Simulation summary

a-InGaO (In:Ga = 1:5), Ga atom (bonded to 4 O; to 5 O without the defect; 3.68 Å from the defect) at an O vacancy (charge +2; the missing O was bonded to 1 In and 2 Ga; nearest metals Ga at 2.1 Å, Ga at 2.3 Å, In at 2.4 Å, Ga at 3.1 Å and Ga at 3.2 Å); DFT-r2SCAN (remark: such values missed their lab check; a learned potential made the glass; includes a lasting rearrangement of the glass); NQCC C_Q for Ga-71: 19.5 MHz; EFG tensor asymmetry: 0.29
amorphous In-Ga-Zn oxide (In:Ga:Zn = 2:3:1), Ga atom (bonded to 5 O; 3.90 Å from the defect) at an O vacancy with one H 2.1 Å away (charge -1; as H on metal; the missing O was bonded to 1 In and 2 Ga; the metals nearest to the vacant site are Ga at 1.6 Å, Ga at 1.6 Å, In at 2.3 Å, Ga at 3.5 Å and Ga at 3.8 Å); LAK on r2SCAN geometries (remark: such values missed their lab check; a learned potential made the glass; metals trap two of the electrons, and in HSE06 such forms are almost never as stable as charge +1); NQCC C_Q for Ga-71: -36.0 MHz
a-GaZnO (Ga:Zn = 1:1), Ga atom (bonded to 4 O; 3.82 Å from the defect) at interstitial H (charge +1; as a hydroxyl; nearest metals Ga at 2.4 Å, Ga at 2.4 Å, Zn at 2.5 Å, Zn at 2.6 Å and Zn at 2.9 Å); LAK on r2SCAN geometries (remark: such values missed their lab check; a learned potential made the glass); NQCC C_Q for Ga-71: 22.7 MHz
a-InGaZnO4 cooled at a rate of 3 × 10¹² K/s, Ga atom (bonded to 4 O and 1 H; to 4 O without the defect; 1.74 Å from the defect) at interstitial H (charge -1; as H on metal; nearest metals Zn at 1.6 Å, Ga at 1.7 Å, Zn at 3.0 Å, Ga at 3.2 Å and In at 3.3 Å); LAK on r2SCAN geometries (remark: such values missed their lab check; a learned potential made the glass; usually not the lowest form at this charge; the sign means little, as η is near 1); NQCC C_Q for Ga-71: 13.4 MHz
a-GaZnO (Ga:Zn = 5:1), Ga atom (bonded to 4 O; 3.65 Å from the defect) at an O vacancy (charge 0; the missing O was bonded to 2 Ga and 1 Zn; nearest metals Zn at 1.6 Å, Ga at 1.7 Å, Ga at 1.7 Å, Ga at 3.2 Å and Ga at 3.7 Å); DFT-r2SCAN (remark: such values missed their lab check; a learned potential made the glass); NQCC C_Q for Ga-71: 14.6 MHz; EFG tensor asymmetry: 0.83
amorphous multicomponent oxide with In, Ga and Zn cations in a mole ratio of 1:4:1, Ga atom (bonded to 5 O at 1.87 to 2.08 Å), no defects, quench #4; LAK on r2SCAN geometries (remark: such values missed their lab check; a learned potential made the glass); NQCC C_Q for Ga-71: -18.2 MHz
amorphous multicomponent oxide with In, Ga and Zn cations in a mole ratio of 1:2:1, Ga atom (neighbours O at 1.84, 1.89 and 1.91 Å; H at 1.55 Å; nearest metal Zn at 2.95 Å; 1.55 Å from the defect) at an O vacancy holding one H (charge +1; as H on metal; the missing O was bonded to 1 In and 2 Ga; nearest metals Ga at 1.8 Å, Ga at 2.2 Å, In at 3.3 Å, In at 3.4 Å and Ga at 3.5 Å); HSE06 on r2SCAN geometries (remark: such values missed their lab check; a learned potential made the glass); NQCC C_Q for Ga-71: -29.8 MHz; EFG tensor asymmetry: 0.18
amorphous In-Ga oxide (In:Ga = 1:2), Ga atom (bonded to 4 O at 1.82 to 1.96 Å), defect-free, quenched sample 6; r2SCAN with semicore states (remark: such values missed their lab check; a learned potential made the glass; the sign means little, as η is near 1); NQCC C_Q for Ga-71: 35.7 MHz
a-InGaO (In:Ga = 2:1), Ga atom (bonded to 4 O; 3.24 Å from the defect) at interstitial H (charge +1; as a hydroxyl; nearest metals In at 2.3 Å, In at 2.6 Å, In at 2.7 Å, In at 2.7 Å and Ga at 3.0 Å); LAK on r2SCAN geometries (remark: such values missed their lab check; a learned potential made the glass; the sign means little, as η is near 1); NQCC C_Q for Ga-71: 14.9 MHz
amorphous multicomponent oxide with In, Ga and Zn cations in a mole ratio of 2:1:2, Ga atom (bonded to 4 O; 3.24 Å from the defect) at an O vacancy with one H 3.5 Å away (charge -1; as H on metal; the missing O was bonded to 1 In, 1 Ga and 1 Zn; the metals nearest to the vacant site are Zn at 1.7 Å, In at 1.9 Å, In at 2.4 Å, Zn at 3.3 Å and In at 3.4 Å); HSE06 on r2SCAN geometries (remark: such values missed their lab check; a learned potential made the glass; it may ionize in a larger cell; metals trap two of the electrons, and in HSE06 such forms are almost never as stable as charge +1); NQCC C_Q for Ga-71: -13.4 MHz
a-GaZnO (Ga:Zn = 2:1), Ga atom (bonded to 5 O; to 4 O without the defect; 3.66 Å from the defect) at interstitial H (charge -1; as H on metal; nearest metals Ga at 1.6 Å, Zn at 2.5 Å, Zn at 3.0 Å, Zn at 3.1 Å and Zn at 3.2 Å); HSE06 on r2SCAN geometries (remark: such values missed their lab check; a learned potential made the glass; usually not the lowest form at this charge); NQCC C_Q for Ga-71: 7.5 MHz
amorphous multicomponent oxide with In, Ga and Zn cations in a mole ratio of 3:2:1, Ga atom (bonded to 4 O; 3.85 Å from the defect) at interstitial H (charge -1; as H on metal; nearest metals In at 1.8 Å, In at 1.9 Å, In at 2.7 Å, In at 3.0 Å and Zn at 3.2 Å); HSE06 on r2SCAN geometries (remark: such values missed their lab check; a learned potential made the glass; usually not the lowest form at this charge); NQCC C_Q for Ga-71: 13.0 MHz
amorphous multicomponent oxide with In, Ga and Zn cations in a mole ratio of 5:1:3, Ga atom (bonded to 5 O; 3.51 Å from the defect) at an O vacancy with one H 3.8 Å away (charge -1; as H on metal; the missing O was bonded to 1 Ga and 2 Zn; the metals nearest to the vacant site are In at 1.6 Å, In at 1.8 Å, Zn at 1.9 Å, Zn at 3.5 Å and In at 3.6 Å); HSE06 on r2SCAN geometries (remark: such values missed their lab check; a learned potential made the glass; it may ionize in a larger cell; metals trap two of the electrons, and in HSE06 such forms are almost never as stable as charge +1); NQCC C_Q for Ga-71: -25.1 MHz
non-crystalline Ga2O3, Ga atom (bonded to 4 O at 1.81 to 1.95 Å), no defects, quench #5; LAK on r2SCAN geometries (remark: such values missed their lab check; a learned potential made the glass); NQCC C_Q for Ga-71: -23.6 MHz
a-InGaO (In:Ga = 1:1), Ga atom (bonded to 5 O; 2.35 Å from the defect) at interstitial H (charge -1; as a hydroxyl; nearest metals Ga at 2.3 Å, Ga at 2.5 Å, In at 2.6 Å, Ga at 2.6 Å and In at 2.9 Å); HSE06 on r2SCAN geometries (remark: such values missed their lab check; a learned potential made the glass; metals trap two of the electrons, and in HSE06 such forms are almost never as stable as charge +1; includes a lasting rearrangement of the glass); NQCC C_Q for Ga-71: 10.0 MHz
amorphous multicomponent oxide with In, Ga and Zn cations in a mole ratio of 1:3:2, Ga atom (bonded to 4 O; 3.13 Å from the defect) at interstitial H (charge +1; as a hydroxyl; nearest metals Ga at 2.3 Å, Ga at 2.4 Å, Zn at 2.5 Å, Zn at 2.9 Å and Ga at 3.1 Å); LAK on r2SCAN geometries (remark: such values missed their lab check; a learned potential made the glass; includes a lasting rearrangement of the glass); NQCC C_Q for Ga-71: -18.7 MHz